Calculated properties

* C4H8Cl2N8Zn (P21/c), at 1.5 gigapascals: r2SCAN-L theoretical band gap 4.54 eV
* ordered Hf0.25Ti0.75O2 (R-3m): r²SCAN formation enthalpy -3.20 eV/atom
* SrNi2Ga2 (Fddd): HSE06 (remark: without LO-TO splitting) highest phonon wavenumber at q = 0 (without LO–TO splitting) 265 1/cm
* Pb4SSe2Te (Cccm): mBJ (remark: doubtful) imaginary part of the refractive index at 589 nm 1.197